Calculated properties

SCAN+rVV10 run on Ba3CaSe4 (Cmmm) finished: hole effective mass (harmonic mean over directions) = 0.488 mₑ
TASK run on orthorhombic Pb₆S₂Te₃Se (Amm2, #38) finished: hole effective mass (harmonic mean over directions) = 0.247 mₑ